DFT results

## CuAu-ordered GaAlAs$_{2}$, temperature: 300
Boltzmann equation in PET-MAD, on a structure that the potential relaxed and DFT didn't results
mean lattice thermal conductivity at 300 K by the Boltzmann equation in a learned potential: 39.84 W/(m K)
lattice thermal conductivity in its best direction at 300 K by the Boltzmann equation in a learned potential: 41.26 W/(m K)
lattice thermal conductivity in its worst direction at 300 K by the Boltzmann equation in a learned potential: 36.99 W/(m K)
ratio of the best direction's lattice thermal conductivity to the worst's at 300 K by the Boltzmann equation in a learned potential: 1.12
mean lattice thermal conductivity with one isotope of each element at 300 K by the Boltzmann equation in a learned potential: 40.55 W/(m K)
mean width of the phonons, as a share of their frequency, at 300 K by the Boltzmann equation in a learned potential: 0.37 %
lab value: Al0.5Ga0.5As (alloy, F-43m): thermal conductivity 11 W/(m K) (alloy)

## ilmenite-type ZnSiO$_{3}$ in R$\bar{3}$
r2SCAN, of the electrons alone, at long wavelengths results
birefringence: 0.025
refractive index: 1.881
lab value: ZnSiO3 (amorphous): refractive index 1.65 (at 589 nm)

## Ca$_{2}$LaLuGe$_{2}$O$_{9}$ in P2$_{1}$/c, temperature: 300
Boltzmann equation in PET-MAD, on a structure that the potential relaxed and DFT didn't results
mean lattice thermal conductivity at 300 K by the Boltzmann equation in a learned potential: 1.74 W/(m K)
lattice thermal conductivity in its best direction at 300 K by the Boltzmann equation in a learned potential: 2.10 W/(m K)
lattice thermal conductivity in its worst direction at 300 K by the Boltzmann equation in a learned potential: 1.50 W/(m K)
ratio of the best direction's lattice thermal conductivity to the worst's at 300 K by the Boltzmann equation in a learned potential: 1.41
mean lattice thermal conductivity with one isotope of each element at 300 K by the Boltzmann equation in a learned potential: 1.74 W/(m K)
mean width of the phonons, as a share of their frequency, at 300 K by the Boltzmann equation in a learned potential: 3.71 %

## GdAlO$_{3}$ perovskite in Pnma, (012) surface plane
r2SCAN results
surface energy: 1.73 J/m²

## Tl2AgInSb2Te2Se4 in P-3m1
r2SCAN results
volume: 28.3 Å³ per atom

## Ge$_{4}$WO$_{11}$ in P$\bar{1}$, (100) surface plane
r2SCAN results
surface energy: 0.57 J/m²

## NbReTe in F$\bar{4}$3m, (331) surface plane
r2SCAN results
remark: may be polar
surface energy: 1.75 J/m²

## Li2MgGa in F-43m, (110) surface
PBEsol results
surface energy: 0.84 J/m²

## LiCaInP$_{2}$ in P3m1, temperature: 300
Boltzmann equation in PET-MAD, on a structure that the potential relaxed and DFT didn't results
share of the lattice thermal conductivity that is tunnelling between modes at 300 K by the Boltzmann equation in a learned potential: 1.04 %
share of the heat-carrying phonons' scattering that is by four-phonon collisions at 300 K by the Boltzmann equation in a learned potential: 5.5 %
free path beyond which half of the heat is carried at 300 K by the Boltzmann equation in a learned potential: 65.8 nm
lattice thermal conductivity along a at 300 K by the Boltzmann equation in a learned potential: 6.43 W/(m K)
lattice thermal conductivity along b at 300 K by the Boltzmann equation in a learned potential: 6.43 W/(m K)
lattice thermal conductivity along c at 300 K by the Boltzmann equation in a learned potential: 4.48 W/(m K)

## Ti$_{3}$SeS$_{5}$ in Pmn2$_{1}$
r2SCAN+rVV10 results
net magnetic moment: 0.00 μB per atom

## SrCu$_{2}$O$_{2}$ in I4$_{1}$/amd, temperature: 300
Boltzmann equation in r2SCAN+U results
mean lattice thermal conductivity at 300 K by the Boltzmann equation in r2SCAN+U: 2.84 W/(m K)
lattice thermal conductivity in its worst direction at 300 K by the Boltzmann equation in r2SCAN+U: 2.75 W/(m K)
ratio of the best direction's lattice thermal conductivity to the worst's at 300 K by the Boltzmann equation in r2SCAN+U: 1.10
mean width of the phonons, as a share of their frequency, in r2SCAN+U at 300 K: 4.7 %
share of the lattice thermal conductivity that is tunnelling between modes in r2SCAN+U at 300 K: 11 %

## In$_{2}$Se$_{5}$ in C2
r2SCAN+rVV10 results
volume: 28.3 Å³ per atom

## Ge5Se4S in C2/m
r2SCAN+rVV10 results
volume: 21.4 Å³ per atom

## CuPd$_{3}$O$_{4}$ in Pmna
HSE06 results
computed least direct gap: 1.81 eV
computed band gap with spin-orbit coupling: 1.68 eV

## V5WSi2 in P-4
r2SCAN results
remark: the magnetic order is undecided
net magnetic moment: 0.01 μB per atom

## Ag$_{2}$MgTe$_{2}$ in R$\bar{3}$m
HSE06+D3 results
computed band gap: 1.12 eV

## Hg$_{2}$As$_{3}$P in P2$_{1}$, temperature: 600, bands: hse06, carriers: holes, doping: 19
r2SCAN's bands fitted to HSE06's (with spin-orbit coupling) results
band gap of the bands used, in HSE06 with spin-orbit coupling: 1.07 eV

## Sc$_{6}$WO$_{12}$ in R$\bar{3}$
HSE06 results
computed band gap: 4.79 eV

## Re$_{6}$RuOs in Pmm2
time-dependent r2SCAN results
main peak of electron energy loss by TDDFT: 29.1 eV

## Ba$_{2}$TiTa$_{2}$WO$_{12}$ in P3
r2SCANh results
static dielectric constant: 16.2

## half-Heusler MnIrSb, (111) surface plane
r2SCAN results
surface energy: 1.13 J/m²

## Tl$_{2}$PdAs$_{2}$Se$_{5}$ in C2/c
r2SCAN+rVV10 results
volume: 26.2 Å³ per atom

## Ge2As2S7 in Pc
r2SCAN results
net magnetic moment: 0.00 μB per atom

## SrZnOS in P6$_{3}$mc
r2SCAN results
computed band gap: 3.13 eV

## orthorhombic Ba3 Ce1 Se7 in Imm2
AMSET without the carriers' screening of phonons (r2SCAN's bands fitted to HSE06's, with spin-orbit coupling) results
mobility of electrons at 600 K by AMSET: 0.0 cm²/(V s)
peak power factor with electrons at 600 K by AMSET: 0.4 μW/(cm K²)
Seebeck coefficient with 10¹⁹ electrons per cm³ at 600 K by AMSET: -557 μV/K
peak figure of merit with electrons at 600 K for an assumed lattice: 0.02
mobility of electrons at 600 K by AMSET along the second-best axis: 0.0 cm²/(V s)
rate at which polar phonons scatter electrons in the pure crystal at 600 K: 1115.2 per ps

## KGa$_{5}$SnP$_{6}$ in R3m
HSE06 results
computed band gap: 0.99 eV

## orthorhombic PbZrO$_{3}$
PBE0 results
computed band gap: 4.59 eV

## Zn$_{2}$GaSbSe$_{2}$ in Imm2, donors: 5, acceptors: 5, bias: 0.3
HSE06 with spin-orbit coupling, on the junction's k-mesh results
computed band gap of the junction's crystal, with spin-orbit coupling: 1.42 eV

## eulytite (Bi$_{4}$Si$_{3}$O$_{12}$)
r2SCAN+rVV10 results
density: 6.87 g/cm³
energy above competing phases: -18 meV/atom
cohesive energy: 5.32 eV/atom
lab value: density 6.6 g/cm³ (eulytite, 298 K, specific gravity)

## FeSbO$_{3}$ in Pnma, (102) surface plane
r2SCAN+U results
remark: perhaps lowered by a distortion
surface energy: 0.24 J/m²

## Ca$_{3}$CdO$_{4}$ in I4/mmm
r2SCAN results
static dielectric constant: 14.9

## Sc$_{2}$GaAl$_{5}$ in P4/mmm, (112) surface plane
r2SCAN results
work function: 4.31 eV